DFT results

Crystal & Symmetry & System & Method & Result \\
\hline
Zr₂S₃ & #12 & V_Zr⁰ (site 1 of 3), supercell size: 30 atoms & DFT (PBEsol) & density of states N(E) averaged over approximately EF ± 0.4 eV 0.355 states/eV per atom \\
(110)-oriented BaPdZn₂ surface & #63 & 11.8 Å thick layer & r2SCAN meta-GGA & mean distance to the closest neighbouring atom 2.696 Å; distance between the top and bottom atomic planes of the slab 10.08 Å; min. internuclear distance 2.519 Å \\